Calculations on trigonal LaCeO<sub>2</sub>S (P3m1) with r²SCAN yield a N<sub>v</sub> at 300 K of 2.1e+21 cm⁻³, an energy separation to the next valence band of the same spin of 2.58 eV and an energy distance to the opposite-spin VBM of 2.60 eV.